Simulation summary

Crystal & Case & Theory & Remark & Result \\
\hline
free-standing (010) slab of polar orthorhombic (Pca21) ZrO2 with 6 cation layers & polar axis ∥ c, double-sided H2O adsorption at 3 per 27 Å² per face & r2SCAN+rVV10 & not checked against measurements & mean bond length in cation plane 1 from each surface, averaged over both sides 2.144 angstrom; mean bond length in cation plane 2 from each surface, averaged over both sides 2.149 angstrom; mean bond length in cation plane 3 from each surface, averaged over both sides 2.150 angstrom \\
unsupported (112) nanosheet comprising 8 cationic layers of t-Hf0.5Zr0.5O2 (P42/nmc) & indexed on a 3.6 × 3.6 × 5.2 Å cell, Hf and Zr in alternate planes, in-plane lattice relaxed, with areas as cut, bare & r2SCAN+rVV10 & not checked against measurements; the film left that phase as it relaxed, and what it became depends on the search & mean bond length in cation plane 1 from each surface, averaged over both sides 2.070 angstrom; mean bond length in cation plane 2 from each surface, averaged over both sides 2.134 angstrom; mean bond length in cation plane 3 from each surface, averaged over both sides 2.137 angstrom; mean bond length in cation plane 4 from each surface, averaged over both sides 2.142 angstrom \\
free-standing (001) slab of polar orthorhombic (Pca21) HfO2 with 6 cation layers & biaxially strained by +1.5%, bare surfaces, polar axis [001], surface polarity assigned as cut & r2SCAN+rVV10 & not checked against measurements; the film left that phase as it relaxed, and what it became depends on the search & average bond distance in metal layer 1 counting from the positively polarised surface 2.060 angstrom; average bond distance in metal layer 2 counting from the positively polarised surface 2.123 angstrom; average bond distance in metal layer 3 counting from the positively polarised surface 2.131 angstrom; average bond distance in metal layer 4 counting from the positively polarised surface 2.131 angstrom; average bond distance in metal layer 5 counting from the positively polarised surface 2.123 angstrom; average bond distance in metal layer 6 counting from the positively polarised surface 2.060 angstrom \\
6-cation-layer free-standing (100) slab of C2/m θ-Al2O3 & Miller indices referred to a 11.8 × 2.9 × 5.6 Å cell, under -2% biaxial strain, clean surfaces & r2SCAN+rVV10 & not checked against measurements & mean bond length in cation plane 1 from each surface, averaged over both sides 1.824 angstrom; mean bond length in cation plane 2 from each surface, averaged over both sides 1.836 angstrom; mean bond length in cation plane 3 from each surface, averaged over both sides 1.839 angstrom \\